First-principles data

crystal; space group; system; functional; remark; result
InGaZnO4; P2/m; interstitial O, Ga and Zn ordered in rows, charge +1, spin 1/2, about Cs symmetry, nucleus: O with 1 Zn at 2.00 Å and 3 In at 2.15 to 2.18 Å, 3.8 Å from the atom with the most spin, mean of 2 alike; PBEsol on HSE06 geometries; the state is in doubt; "a_iso(¹⁷O) -3.34 MHz; oxygen-17 anisotropic hyperfine constant b, defined by A∥ = a + 2b -7.66 MHz; CQ(¹⁷O) 0.81 MHz; Voronoi spin population of the atom 0.047 electrons"
AsH3 adsorbed on the fluorinated m-HfO2(-111) surface with a surface F density of 18.3 nm⁻²; -; coverage 0.76 per nm², intact; rev-vdW-DF2//r2SCAN+rVV10; "not checked against measurements; the surface is metastable, as it has a lower form; a bond of the surface opens"; adsorption energy (negative if bound) -0.38 eV
5-layer stack of WSe2 in AbA BcB CbC BcB AbA stacking; -; sites lettered from the bottom, anions in capitals; rev-vdW-DF2 with spin-orbit coupling; not checked against measurements; "difference in mean electrostatic potential at the atomic sites (layer 2 minus layer 1, counted from the bottom) -41.7 mV; difference in mean electrostatic potential at the atomic sites (layer 3 minus layer 2, counted from the bottom) -1.3 mV; difference in mean electrostatic potential at the atomic sites (layer 4 minus layer 3, counted from the bottom) 1.3 mV; difference in mean electrostatic potential at the atomic sites (layer 5 minus layer 4, counted from the bottom) 41.7 mV"
amorphous ternary oxide containing gallium and zinc in a mole ratio of 1 to 2; -; O atom (neighbours Zn at 1.94 Å (which has 4 O), Zn at 1.99 Å (4 O), Zn at 2.00 Å (4 O), Zn at 2.00 Å (4 O)), defect-free, quenched sample 2; r2SCAN ΔSCF; "not checked against measurements; a learned potential made the glass"; ΔBE(O 1s) relative to the O mean in the defect-free film -0.01 eV
thermal ALD of MoSi2 on Si-terminated tetragonal MoSi2(112) from MoH2Cp2, then SiH3CH3; -; doses: 10 Pa for 2 s then 100 Pa for 10 s, with 5 s purges; a mean-field microkinetic model on r2SCAN+rVV10//rev-vdW-DF2 (worse than guessing on published processes); "this model missed its lab check; growth from the precursor alone may be false; the model has no sink for the precursor's carbon, so any that stays limits growth; saturation is unsure, as dense layers rebuild the surface; no growth of MoSi2, with solid SiC favoured; that may be false, as this functional puts deposition too far uphill; not yet steady"; "net Mo deposition per ALD cycle at 300 °C 0.00 atoms/nm²; net Si deposition per ALD cycle at 300 °C 0.00 atoms/nm²"
gaseous WO2(OH)2; -; name: dihydroxodioxotungsten; ωB97M-V//ωB97X-D3(BJ); -; ΔE for cation relaxation from the neutral equilibrium structure -0.57 eV
neutral Ge atom interacting with a neutral Sb atom in vacuum; -; lowest electronic state found, spin-unrestricted; scalar-relativistic r2SCAN; -; "number of unpaired electrons (nα − nβ) at r = 0.3 Å 1; number of unpaired electrons (nα − nβ) at r = 0.35 Å 1; number of unpaired electrons (nα − nβ) at r = 0.4 Å 3; number of unpaired electrons (nα − nβ) at r = 0.45 Å 3; number of unpaired electrons (nα − nβ) at r = 0.5 Å 3; number of unpaired electrons (nα − nβ) at r = 0.7 Å 1"
amorphous In-Ga-Zn oxide (In:Ga:Zn = 2:1:2); -; "In atom (neighbours O at 2.01, 2.07, 2.08 and 2.09 Å; nearest metal Zn at 3.07 Å; 2.09 Å from the defect) at an O vacancy (charge +1; the missing O was bonded to 2 In and 1 Zn; nearest metals In at 2.0 Å, In at 2.1 Å, Zn at 2.3 Å, Zn at 2.9 Å and Ga at 3.6 Å)"; HSE06 on r2SCAN geometries; "not checked against measurements; a learned potential made the glass; it may ionize in a larger cell; this method's Ga and In couplings were 30 to 70% too small in two measured radicals; the isotropic part lacks core polarization; this form is never the stable one in HSE06"; "¹¹⁵In isotropic hyperfine coupling constant 722 MHz; ¹¹⁵In hyperfine interaction along the principal axis of weakest coupling 691 MHz; ¹¹⁵In hyperfine coupling tensor principal component (intermediate in magnitude) 695 MHz; largest-magnitude eigenvalue of the In-115 hyperfine matrix 780 MHz"